First-principles data

We ran r2SCAN+U on NiCo2F6 in P42/mnm (at 600 K) and found that its frequency below which heat is carried (50%) is 84 cm-1 and its frequency below which heat is carried (90%) is 210 cm-1. When holes in BS2F3 in C2/c is calculated with r2SCAN with spin–orbit coupling, the Seebeck coefficient at 900 K (doping 1e+18 per cm³) is 791 μV/K, the Seebeck coefficient at 900 K (doping 1e+19 per cm³) is 593 μV/K, the Seebeck coefficient at 900 K (doping 1e+20 per cm³) is 394 μV/K and the Seebeck coefficient at 900 K (doping 1e+21 per cm³) is 197 μV/K.